DFT results

Crystal; Symmetry; Case; Functional; Remark; Result
amorphous In-Zn-O with In:Zn = 2:1; -; O atom (bonded to 4 In at 2.09 to 2.27 Å), defect-free, quenched sample 8; HSE06 on r²SCAN geometries; "such values missed their lab check; a learned potential made the glass"; quadrupole coupling C_Q of ¹⁷O -1.75 MHz
hydroxyl-covered hexagonal La2O3(0001) bearing 10.0 OH groups per square nanometer; -; "O atom (in C6H17HfN2O; bonded to H and Hf, and to La of the surface; accepting an H bond from O) of the adsorbed product of the step O-Hf(NEtMe)3* + H2O → O-Hf(NEtMe)2(OH)* + HNEtMe (earlier: Hf(NEtMe)4 binds at O-H and loses NEtMe as HNEtMe), coverage 0.83 per nm²"; r²SCAN on r²SCAN+rVV10 geometries; "one of several forms of this termination; the surface is metastable, as it has a lower form; the product may have lower forms"; Bader charge of O (ground state) -1.31 e
Al-terminated NiAl(100) slab with adsorbed cyclo[C(CH2CH3)CH2CH2CH2CH]; -; -; detailed balance with unit sticking on optB88-vdW//rev-vdW-DF2; the same calculation in rev-vdW-DF2 missed its lab check on binding energies; "log10 of the desorption rate constant in s⁻¹ (200 °C) -1.0; log10 of the desorption rate constant in s⁻¹ (300 °C) 2.4; log10 of the desorption rate constant in s⁻¹ (400 °C) 4.7"
amorphous In-Ga-O with In:Ga = 1:5; -; "Ga atom (with a share of the trapped electrons; neighbours O at 1.88, 1.89 and 1.96 Å; nearest metal Ga at 2.41 Å; 2.7 Å from the defect) at interstitial H (charge -1; as a hydroxyl; nearest metals Ga at 2.3 Å, Ga at 2.5 Å, Ga at 2.6 Å, Ga at 2.7 Å and Ga at 2.7 Å)"; r²SCAN ΔSCF; "not checked against measurements; a learned potential made the glass; metals trap two of the electrons, and in HSE06 such forms are almost never as stable as charge +1; includes a lasting rearrangement of the glass; without the cell's charged background, about 0.2 eV higher per unit of positive charge"; core-level Ga 2p binding-energy shift (relative to its element's mean in the defect-free film) -0.74 eV
single Sn impurity on a subsurface Ni site 1.7 Å deep in ferromagnetic Ni(100); -; -; BEEF-vdW on rescaled rev-vdW-DF2 geometries; the same calculation in rev-vdW-DF2 missed its lab check on pure metals; "substitution energy (Sn taken from solid α-Sn, Ni returned to ferromagnetic solid Ni) -0.03 eV; segregation energy (from the like site 5.2 Å deep, negative if this site is favored) 0.08 eV"
adsorbed SiCl4 on the Si-terminated tetragonal-phase MoSi2(112) slab with a preadsorbed (CH3)3CN coverage of 2.4 nm⁻²; -; 1.65 nm² cell; rev-vdW-DF2; -; "net Bader charge on the adsorbate -0.03 e; work function change on adsorption 0.10 eV; highest harmonic wavenumber of the adsorbate 587 cm-1"
OH-terminated wurtzite ZnO(0001) (5.6 bridging OH nm⁻²); -; gain peak (mostly the O-H stretch of weakly hydrogen-bonded OH bonded to three Zn) in the infrared difference spectrum (after less before, reacting groups only, field normal to the surface, 20 cm-1 line width) of the step O-H* + SiMe3(NMe2) → O-SiMe3* + HNMe2, 1.1 nm² cell; r²SCAN+rVV10; "not checked against measurements; the slab has an unscreened polarization field; the product may have lower forms"; infrared intensity gained (per cell, as that of one line of the same height) 12 km/mol
amorphous Ga-Zn-O with Ga:Zn = 1:5; -; O atom (bonded to 1 Ga and 3 Zn at 1.83 to 2.14 Å), defect-free, quenched sample 3; r2SCAN; "such values missed their lab check; a learned potential made the glass"; "quadrupole coupling C_Q of ¹⁷O -2.55 MHz; field-gradient asymmetry η 0.82"
bare, unpassivated (001) surface of the monoclinic polymorph of HfO2; -; "Ta atom (in Cl4Ta; bonded to 4 Cl, and to 2 O of the surface) of reacted TaCl5 (split into Cl4Ta (on Hf and O) and Cl (on Hf)), coverage 0.95 per nm²"; PBEsol ΔSCF on r²SCAN+rVV10 geometries; "not checked against measurements; the surface is metastable, as it has a lower form; other products may be lower; less sure for a transition metal in a compound"; core-level Ta 4f7/2 binding-energy shift (relative to Ta bonded to 5 Cl in gaseous TaCl5) -1.55 eV
rearranged form of bare monoclinic ZrO2(001), after adsorbing 5.6 HBr per nm²; -; removal of one surface atom as ZrBr4(g), 1.07 nm² cell; HSE06//r²SCAN+rVV10; "not checked against measurements; a rebuilt layer, which a real surface needn't reach; an upper bound"; removal energy (at the easiest site found, with any ligands taken from the surface) 2.15 eV
amorphous In-Ga-Zn oxide (In:Ga:Zn = 1:3:6); -; "O atom (bonded to 1 Ga and 3 Zn; 3.73 Å from the defect) at an O vacancy (charge +2; the missing O was bonded to 1 Ga and 3 Zn; nearest metals Zn at 2.2 Å, Ga at 2.3 Å, Zn at 2.5 Å, Zn at 2.6 Å and Ga at 3.1 Å)"; r2SCAN; "not checked against measurements; a learned potential made the glass; includes a lasting rearrangement of the glass; without the cell's charged background, about 0.2 eV higher per unit of positive charge; with the core hole its sign may differ"; "initial-state O 1s binding-energy shift (relative to its element's mean in the defect-free film) 0.44 eV; initial-state O 1s binding-energy shift (relative to the same atom without the defect) 0.06 eV"
Ti2N; P4_2/mnm, #136; vacancy-assisted iron migration, on Ti's site, paired with a vacancy of Ti; PBEsol on r²SCAN geometries; -; magnetic moment of Fe (at the transition state) 0.96 μB
wurtzite GaN; P63mc; Si on Ga's site next to Zn on Ga's site, charge 0, C1 symmetry; HSE06 at r²SCAN's lattice; -; mean distance from Si to 4 N neighbours (for the defect's Si) 1.778 Å
InF3 (01-12) surface; -; ligand transfer F* + HCOOH → HCOO* + HF, which hands HCOO to a top In atom (originally bonded to 6 F), 1.17 nm² cell; HSE06-D3(BJ)//r²SCAN+rVV10; "not checked against measurements; the product has a lower form"; "reaction energy (from the separated reactants to the separated products) 0.07 eV; desorption energy of the gaseous product 0.34 eV"
amorphous Ga2O3; -; "O atom (neighbours Ga at 1.82 Å (which has 4 O), Ga at 1.86 Å (4 O), Ga at 2.13 Å (5 O); 3.87 Å from the defect) at an O vacancy holding one H (charge -1; as H on metal; the missing O was bonded to 3 Ga; nearest metals Ga at 1.7 Å, Ga at 1.9 Å, Ga at 2.1 Å, Ga at 3.1 Å and Ga at 3.3 Å)"; r²SCAN ΔSCF; "not checked against measurements; a learned potential made the glass; metals trap two of the electrons; includes a lasting rearrangement of the glass; without the cell's charged background, about 0.2 eV higher per unit of positive charge"; core-level O 1s binding-energy shift (relative to its element's mean in the defect-free film) -0.02 eV
InGaZnO4 (amorphous, surface OH: 6.9 nm⁻²); -; band of the umbrella of CH3 bonded to Si (3 modes per cell) at the reacting site after the step O-H* + SiMe3(NMe2) → O-SiMe3* + HNMe2, 1.2 nm² cell; r²SCAN+rVV10; "not checked against measurements; one small patch, and a learned potential made the glass; the product may have lower forms"; infrared intensity (per cell, field normal to the surface) 30 km/mol